1. amorphous SrTiO3, reaction Ti-O + HF → Ti-F + H-O of one molecule with one Ti-O bond, at one 1.79 Å bond picked for a low transition state, with the attacked Ti bonded to 5 O, and the leaving O to 2 Ti and 1 Sr at angles of 106° and 157° to the bond, in the product: r²SCAN+rVV10 (remark: a learned potential made the glass; other bonds change too; the molecule falls apart with no barrier; the attacked bond doesn't fully break) net Bader charge of the titanium atom under attack 2.28 e, Bader charge q(O) of the leaving atom -1.31 e, net atomic charge of the molecule's F from Bader analysis -0.81 e, net atomic charge of the transferred H from Bader analysis 0.64 e